{"compound": "B4 zinc oxide", "system": "vacancy–Si complex (Vac_Zn–Si_Zn), charge +1, spin 1/2, about C1 symmetry, nucleus: Zn with 4 O at 1.94 to 2.00 Å, 2.0 Å from the atom with the most spin, the lower in isotropic coupling's size of 2 such", "method": "HSE06", "eQV_zz/h (⁶⁷Zn) [MHz]": 17.4, "quadrupole asymmetry parameter": 0.47, "spin-up minus spin-down electron count in the atom's Voronoi cell [electrons]": 0.004, "s-projected spin magnetization within the atom's PAW sphere [electrons]": -0.004, "net p-electron spin within the atom's projector augmented-wave sphere [electrons]": -0.006, "integrated d spin density inside the atomic PAW sphere [electrons]": 0.015}
{"compound": "IGZO", "space_group": "P2/m, monoclinic", "system": "H–F complex (H_i–F_i), Ga and Zn ordered in rows, charge +1, spin 1/2, about C1 symmetry, nucleus: Zn with 4 O at 1.96 to 2.02 Å, 2.02 Å from the atom with the most spin", "method": "HSE06", "remark": "a lower, rearranged state exists", "eQV_zz/h (⁶⁷Zn) [MHz]": 13.7, "quadrupole asymmetry parameter": 0.49, "spin-up minus spin-down electron count in the atom's Voronoi cell [electrons]": 0.002, "s-projected spin magnetization within the atom's PAW sphere [electrons]": -0.003, "net p-electron spin within the atom's projector augmented-wave sphere [electrons]": -0.003, "integrated d spin density inside the atomic PAW sphere [electrons]": 0.008}